When substitutional Ge on the Al site in α-Al<sub>2</sub>O<sub>3</sub> [#167] (charge +1, atom: Al with 6 O at 1.83 to 2.01 Å, 2.7 Å from the defect) is calculated with HSE06 ΔSCF on r2SCAN geometries (remark: such values missed their lab check, which had only other elements), the Al 2p core-level shift relative to the perfect crystal is 0.55 eV.